DFT results

compound	case	method	remark	work function at a coverage of 7.8 per nm² [eV]	adsorbate Bader charge, averaged over the adlayer, at 7.8 adsorbates/nm² [e]
an adlayer of PF3 on Ir(111)	1.03 nm² cell	rev-vdW-DF2	at best metastable in rev-vdW-DF2; a forced packing, past saturation	5.81	0.12